DFT results

According to r2SCAN+rVV10, the hydroxylated (111) face of MgO with chlorine in place of 9.8 of the original 13.1 bridge-bonded OH groups per square nanometer (simulation cell with a 0.92 nm² cross-section parallel to the surface) (remark: a rebuilt layer, which a real surface needn't reach; from a provisional projection; this coverage is unstable against its neighbours, or a lower structure was missed) has a mean chlorine–magnesium ICOHP for added chlorine that is 4-fold coordinated by magnesium and sits over 0.6 Å below at least one of those atoms of -0.91 eV and an average Cl-Mg bond order (ICOBI) for added Cl bonded to 4 Mg (at least one of them more than 0.6 Å above the Cl) of 0.11. At the r2SCAN ΔSCF on r2SCAN+rVV10 geometries level, a surface Al atom (bonded to 6 Ni and 4 Al, and to Br of the adsorbate; 0.1 Å above the adsorbate-free surface's top heavy atom; one of 4 alike) beside intact adsorbed TiBr4 on clean NiAl(110) surface (surface concentration Γ = 1.08 nm⁻²) (remark: its lab check passed, but had no case like this; its calibration, in a metal, may not carry over) shows an Al 2p3/2 core-electron binding energy (CEBE) from E_F on a scale anchored to one measured line of 72.76 eV. According to ωB97M-V/SMD//B3LYP-D4 with 12 explicit outer waters, the complexation equilibrium [TaO(OH)3(H2O)2] + H⁺ + Cl⁻ ⇌ [TaCl(OH)4(H2O)] + H2O in aqueous medium (remark: not checked against measurements, and ωB97M-V/SMD's mean absolute error on binding constants is 1.8 log units) has a log K value for the reaction at 25 °C of 0.0 and a standard Gibbs free energy of reaction at 25 °C of -0.2 kJ mol⁻¹. According to r2SCAN+rVV10, the polar o-phase of ZrO2 (Pca2_1) with Si substituting 6.25% of the cations and 3.12% of the O sites left vacant without charge compensation (zero pressure, one Zr30Si2O62 SQS) (remark: not checked against measurements) has a tr(ε^S)/3 (static, relative) of 25.4, a direction-averaged optical permittivity of 5.30, a static dielectric constant along the long a axis at fixed strain of 20.1, a b-axis static k value at fixed strain of 26.9 and an ε_33^S (static, polar axis c) of 29.1.